Crystal & Symmetry & System & Theory & Result \\
\hline
In3Al2P3As2 & Imm2 & (001) biaxial strain, ε = -2% & HSE06 & frequency of the lowest Γ-point optical mode (negative values denote imaginary frequencies) 48.22 cm⁻¹ \\
Y3AgAl3Ge2 & P-62m & - & PET-MAD-S 1.6 (machine-learned potential) & frequency of the lowest Γ-point optical mode (negative values denote imaginary frequencies) 89.82 cm⁻¹ \\
NaLiSnF6 & P312 & - & r²SCAN & frequency of the lowest Γ-point optical mode (negative values denote imaginary frequencies) 111.0 cm⁻¹; average high-frequency dielectric constant 2.057; directionally averaged long-wavelength refractive index 1.434; optical anisotropy Δn (ne − no) 0.003 \\
FrRb2I2Br & Cm & - & r²SCAN & frequency of the lowest Γ-point optical mode (negative values denote imaginary frequencies) 22.45 cm⁻¹; average high-frequency dielectric constant 2.615; directionally averaged long-wavelength refractive index 1.617 \\
CaTi2Ir2 & I4/mmm & - & r²SCAN & frequency of the lowest Γ-point optical mode (negative values denote imaginary frequencies) 110.5 cm⁻¹ \\
HfTeH2 & Pmn21 & - & MACE-MPA-0 (machine-learned potential) & frequency of the lowest Γ-point optical mode (negative values denote imaginary frequencies) 52.08 cm⁻¹ \\
L12 tantalum trialuminide & - & - & HSE06 & frequency of the lowest Γ-point optical mode (negative values denote imaginary frequencies) 198.2 cm⁻¹ \\
Sr2SeTe & R-3m & - & r²SCAN & frequency of the lowest Γ-point optical mode (negative values denote imaginary frequencies) 96.00 cm⁻¹; average high-frequency dielectric constant 5.056; mean κ_lat (T = 300 K) 6.944 W/m-K; phonon thermal conductivity perpendicular to the c-axis at room temperature 6.617 W/m-K; lattice thermal conductivity κL along c at room temperature 7.597 W/m-K; directionally averaged lattice thermal conductivity at room temperature without isotope scattering 7.214 W/m-K \\
wurtzite gallium mononitride & P63mc & +6.75% [1-100]/[11-20] shear strain & PBEsol & frequency of the lowest Γ-point optical mode (negative values denote imaginary frequencies) 132.6 cm⁻¹ \\
TiMoSi2C4 & P3m1 & at 8 GPa & PET-OMat-S (machine-learned potential) & frequency of the lowest Γ-point optical mode (negative values denote imaginary frequencies) 79.40 cm⁻¹ \\
YPt2In & Fm-3m & - & PBEsol & frequency of the lowest Γ-point optical mode (negative values denote imaginary frequencies) 58.38 cm⁻¹ \\
L12 Ni3Pd & - & - & EAM (force field) & frequency of the lowest Γ-point optical mode (negative values denote imaginary frequencies) 160.1 cm⁻¹ \\
Si3C & Imm2 & -4.5% biaxial strain in the (001) plane, other dimensions held & CHGNet 0.3.0 (machine-learned potential) & frequency of the lowest Γ-point optical mode (negative values denote imaginary frequencies) 61.10 cm⁻¹ \\
InAl4Sb5 & Imm2 & (001) biaxial strain, ε = +3% & PBEsol & frequency of the lowest Γ-point optical mode (negative values denote imaginary frequencies) 43.81 cm⁻¹ \\
KLi2F3 & Immm & - & LDA & frequency of the lowest Γ-point optical mode (negative values denote imaginary frequencies) 140.4 cm⁻¹ \\
Hf2Ti2O & P-3m1 & - & r²SCAN & frequency of the lowest Γ-point optical mode (negative values denote imaginary frequencies) 75.51 cm⁻¹ \\